With r2SCAN+rVV10, we obtain for m-Hf0.5Zr0.5O2 (P21/c) (film constrained in plane to the (111) net of the polar phase, biaxially strained by +3%, own lowest-energy orientation, alloy modeled by one Hf16Zr16O64 SQS) a mean Bader charge on Hf atoms of 2.72 e, a mean Bader charge on Zr atoms of 2.68 e and a mean Bader charge on O atoms of -1.35 e.
With rev-vdW-DF2, we obtain for solid Ga(dmae)2Cl (molecular crystal, space group Pna21, 4 formula units per primitive cell, an ordered model of a disordered crystal) a shortest Ga···C contact between neighbouring molecules of 4.32 Å.
Calculations on one He atom in glassy Ta2O5 (at rest in the deepest energy well of a single cell, centered 2.41 Å from the closest atom of the undisturbed matrix, with a closest contact of 2.46 Å between He and O) with r2SCAN+rVV10 (remark: a learned potential made the glass) yield a Bader charge on He of -0.02 e, a maximum host-atom displacement of 0.06 Å and a strain energy of the glass network of 0.01 eV.
Calculations on antisite aluminum on the nitrogen sublattice in aluminum nitride (charge -1, spin 1/2, about Cs symmetry, nucleus: Al with 4 N at 1.86 to 1.90 Å, 4.84 Å from the atom with the most spin, mean of 2 alike) with HSE06 (remark: rough, as it's sensitive to the k-mesh; the isotropic part lacks core polarization) yield a ²⁷Al principal hyperfine constant Aii (smallest in magnitude) of 8.86 MHz, a principal ²⁷Al hyperfine coupling of second-largest magnitude of 8.88 MHz and a ²⁷Al principal hyperfine constant Aii (largest in magnitude) of 14.0 MHz.